First-principles data

We ran WC on MgTiAu₄(010) [Cmmm] (film 8.6 angstroms in thickness) (remark: doubtful: it includes the strain energy of another functional's geometry) and found that its γ_surf is 2.0 J m⁻².

When Ti substituting for Nb in SrAlNbO5 [C2/c] (1 in 4) is calculated with DFT (r2SCAN), the energy of substitution is 1.9 eV.

We ran hybrid DFT (HSE06) on the (101) surface of NbAu2Zn3 [P4/mmm] (8.3 Å film) (remark: doubtful) and found that its DOS near EF (about ±0.2 eV) is 0.420 states/eV per atom.

We ran HSEsol on La₂IrPd(110) [P4/mmm] (film 10.1 angstroms in thickness) and found that its vacuum work function is 2.7 eV.

When neutral interstitial hydrogen (Hᵢ) in RbCdInCl₆ [P312] (27-site supercell) is calculated with mTASK, the net μ_spin per cell is 1 Bohr magnetons and the maximum spin magnetic moment on a single atom is 0.435 Bohr magnetons.

When a neutral boron antisite on the phosphorus site (B(P)) (site 2 of 2) in B₂NP [R3m] (32-site supercell) is calculated with DFT (r2SCAN), the average outward breathing displacement of the defect's nearest neighbours is -0.132 Å and the largest displacement magnitude among host-lattice atoms is 0.134 Å.

When NaFeGe₂O₆(110) [C2/c] (film 13.1 angstroms in thickness) is calculated with hybrid DFT (HSE06) (remark: not the ground state), the maximum spin magnetic moment on a single atom is 4.141 Bohr magnetons.

We ran DFT-PBEsol on the (100) surface of CoSn4 [P4/nbm] (6.2 Å film) and found that its DOS near EF (about ±0.2 eV) is 0.516 states/eV per atom, its near-EF spin polarization is -31.06 % and its maximum spin magnetic moment on a single atom is 0.517 Bohr magnetons.

We ran DFT-PBEsol on the neutral gold vacancy (V(Au)) in Sr₂AuBiO₆ [C2/m] (50-site supercell) and found that its net μ_spin per cell is 2.991 Bohr magnetons and its maximum spin magnetic moment on a single atom is 0.478 Bohr magnetons.

When BaSI(010) [C2/m] (film 12.7 angstroms in thickness) is calculated with DFT (r2SCAN), the γ_surf is 0.3 J m⁻².

When Li substituting for Mg in SrMg2Rh [Cmcm] (1 in 16) is calculated with DFT (r2SCAN), the cell length a is 4.327 Å, the lattice constant b is 11.19 Å, the lattice parameter c is 8.055 Å, the average distance from the dopant site to its 6 nearest neighbors is 2.831 Å and the lattice volume change on a per-atom basis is -0.414 %.

When arsenic at the sulfur position (As(S)) (site 2 of 3) in NaAlP₂S₆ [Fdd2] (1 in every 24 substituted) is calculated with DFT-PBEsol, the net μ_spin per cell is 1 Bohr magnetons and the maximum spin magnetic moment on a single atom is 0.328 Bohr magnetons.

We ran hybrid DFT (HSE06) on a neutral phosphorus antisite on the copper site (P(Cu)) in Ca₂Mg₂CuP₃ [P6₃/mmc] (48-site supercell) and found that its calculated largest gap near EF is 0.711 eV and its calculated highest occupied to lowest unoccupied eigenvalue gap is 0.711 eV.

When gallium at the zinc position (Ga(Zn)) in zinc aluminum telluride (ZnAl₂Te₄) [P4̄2m] (1 in every 4 substituted) is calculated with MS1, the net μ_spin per cell is 0.926 Bohr magnetons and the maximum spin magnetic moment on a single atom is 0.204 Bohr magnetons.

We ran optB88-vdW on antimony at the tin position (Sb(Sn)) in Rh₃Sn [Pm3̄m] (1 in every 8 substituted) (remark: doubtful: it includes the strain energy of another functional's geometry) and found that its energy of substitution is 0.1 eV.

When bismuth at the titanium position (Bi(Ti)) (site 2 of 2) in titanium trialuminide (TiAl₃) [I4/mmm] (doped with 25% bismuth) is calculated with hybrid DFT (HSE06), the DOS near EF (about ±0.4 eV) is 0.280 states/eV per atom.

When a 2D form of cadmium(II) iodide (CdI₂) [P3̄m1] (4 layers thick) is calculated with TASK, the ionization energy is 6.8 eV.

We ran mBEEF on Li₆AsSb(112̄0) [P6̄m2] (film 6.7 angstroms in thickness) and found that its electron affinity χ is 3.1 eV.

We ran WC on the (101) surface of LuAu4 [I4/m] (10.5 Å film) and found that its calculated band-gap energy is 0.0 eV.

When a 2D form of HfTiS₄ [C2/m] (2 layers thick) is calculated with r2SCAN+D3(BJ), the calculated Eg^dir is 0.664 eV.

We ran r2SCAN+D3(BJ) on Ta4Se5S3 [Cm] and found that its incompressibility is 43 GPa.

We ran r2SCAN+rVV10 on PbSn₃Se₄ [Pm] and found that its cell length a is 6.353 Å, its lattice constant b is 4.256 Å, its lattice parameter c is 8.667 Å, its D_calc is 6.714 g/cm³, its average distance from each atom to its closest neighbor is 2.742 Å and its mean nearest-neighbour distance of Se is 2.741 Å.

When Cd8S3O2SeTe2 [Pmm2] is calculated with DFT (r2SCAN), the average distance d_avg from O to the 4 nearest atoms is 2.303 Å.

When In2CrMnO6 [P1] is calculated with HISS, the calculated largest gap near EF is 3.400 eV, the calculated highest occupied to lowest unoccupied eigenvalue gap is 3.400 eV and the maximum spin magnetic moment on a single atom is 3.531 Bohr magnetons.